r2SCAN ΔSCF on r2SCAN+rVV10 geometries run on clean Ru(0001), N atom (in C8H24N4Ta; bonded to 2 C and Ta; N-C 1.44 Å, N-Ta 2.07 Å) of reacted Ta(NMe2)5 (split into C8H24N4Ta (on Ru) and C2H6N (on Ru)), areal coverage of 0.99 per square nanometer (remark: not checked against measurements; other products may be lower) finished: initial-state part of the N 1s shift (relative to N bonded to 2 C and Ta in gaseous Ta(NMe2)5, a mean over 5 such atoms, after adding the adsorbate-free surface's work function) = 1.75 eV
r2SCAN meta-GGA run on amorphous indium zinc oxide with an atomic In:Zn ratio of 1:3, O atom (bonded to 1 In and 3 Zn at 2.02 to 2.36 Å), defect-free quenched configuration #7 (remark: such values missed their lab check; a learned potential made the glass; the sign means little, as η is near 1) finished: quadrupole coupling C_Q of ¹⁷O = 1.46 MHz, field-gradient asymmetry η = 0.97
r2SCAN molecular dynamics run on rearranged form of bare β-Si3N4(0001), one impact of a neutral 25 eV Br atom, incident along the normal, on a line that passes 1.78 Å from N 0.8 Å below the top and 0.46 Å from Si 1.9 Å below the top, slab at 0 K, depths below the host's highest atom, negative above it (remark: one trajectory, not a mean) finished: gain in potential energy (at 54.4 fs) = 14.70 eV, gain in potential energy (at 95.7 fs) = 14.39 eV, gain in potential energy (at 193.9 fs) = 5.40 eV, gain in potential energy (at 309.4 fs) = 2.54 eV, gain in potential energy (at 443.6 fs) = 1.68 eV, gain in potential energy (at 575.5 fs) = 2.36 eV
LAK on r2SCAN geometries run on amorphous indium gallium oxide with an atomic In:Ga ratio of 1:5, Ga atom (with a share of the trapped electrons; neighbours O at 1.86, 1.89 and 1.90 Å; nearest metal In at 2.62 Å; 4.11 Å from the defect) at interstitial H (charge -1; as a hydroxyl; nearest metals Ga at 2.3 Å, Ga at 2.7 Å, Ga at 2.7 Å, Ga at 2.7 Å and In at 2.8 Å) (remark: such values missed their lab check; a learned potential made the glass; metals trap two of the electrons, and in HSE06 such forms are almost never as stable as charge +1; includes a lasting rearrangement of the glass) finished: quadrupole coupling C_Q of ⁷¹Ga = 13.2 MHz, field-gradient asymmetry η = 0.71
HSE06 hybrid DFT run on cubic BN [No. 216], Pd replacing B (Pd_B) finished: emission width at 300 K (hole capture at charge -1) = 0.57 eV
r2SCAN with HSE06 band edges run on cubic ordered ZnSe₀.₂₅S₀.₇₅ [No. 215], Sb replacing Zn (Sb_Zn), alloy with ordered site occupancies, growth conditions best suited to forming the defect, μ_Sb − μ_Sb(elemental) = 0 eV, μ_Zn − μ_Zn(elemental) = -1.23 eV (remark: the defect may not keep this charge in a larger cell; an unsure finite-size correction; not checked against measurements) finished: formation energy with Fermi level at valence band top (charge +3) = -0.02 eV
r2SCAN+rVV10 run on α-cristobalite SiO2(101) with 4.9 single silanols per nm², band of the Si-O stretch of OH bonded to Hf and Si (mixed with the torsion of OH bonded to Si; 2 modes per cell) at the reacting site before the step Hf-O-H* + ZnEt2 → Hf-O-ZnEt* + C2H6 (earlier: HfCl4 binds at O-H and loses Cl as HCl, then H2O replaces the grafted group's Cl with OH, releasing HCl (three times)), 1.6 nm² cell (remark: such values missed their lab check in r2SCAN+rVV10) finished: harmonic wavenumber of the band's lowest mode = 839 cm-1, harmonic wavenumber of the band's highest mode = 857 cm-1, harmonic wavenumber (as seen by a field normal to the surface) = 856 cm-1, harmonic wavenumber (as seen by a field parallel to the surface) = 841 cm-1
harmonic transition-state theory on rev-vdW-DF2 run on loss of one I atom from adsorbed MoO₂I₂ to the Mo(321) surface, leaving MoO₂I* and I*, at a hydrogen precoverage of 10.8 atoms per nm², slab cell with a surface area of 1.11 nm² (remark: this method missed its lab check on clean surfaces' barriers; the layer rearranges into a higher form than its reference, and a lower one may exist; may be too fast, as any rise to the separated fragments isn't counted) finished: log10 of the reaction probability per collision from the gas (300 °C, if the layer doesn't block it) = 0.0